First-principles data

Within PBEsol, Ga2 In3 Te5 (#12) (remark: without LO-TO splitting) is found to have a highest zone-center phonon of 132 cm⁻¹. Within PBEsol, a neutral Ru-on-Al antisite in La6RuNi4Al3Sn (P-6m2) (30-atom cell, from the pure elements) is found to have a formation energy of 0.96 eV. The (11-20) face of As1 Au1 N2 Ti4 (#187) (t_film = 7.7 Å) was studied in HSE06, where its calculated band gap equals 0.00 eV. Within HISS, the (11-20) face of C1 N1 Ta1 W1 (#187) (t_film = 5.8 Å) is found to have a calculated band gap of 0.00 eV. The (001) surface of YCo4Sn6 (I-42m) (13.9 Å film) was studied in HSE06, where its density of states within about 0.2 eV of the Fermi level equals 0.414 states/eV per atom. A film, in (11-20) orientation, of Ag3 Pt1 (parent-cubic {110} orientation, with a thickness of about 8 Å) was studied in PBEsol, where its lattice constant a equals 4.860 Å, its lattice constant b equals 9.549 Å, its mean distance to the nearest neighbour equals 2.732 Å and its height between the outermost atoms equals 7.036 Å. Within HSE12s, Ag3 Cu4 (#139) is found to have a density of states within about 0.2 eV of the Fermi level of 0.229 states/eV per atom. Within MS-B86bl, a neutral Si vacancy (site 2 of 2) in Np1 Si3 (#123) (32-atom supercell, Np-rich conditions) (remark: doubtful: it includes the strain energy of another functional's geometry) is found to have a formation energy of 1.57 eV.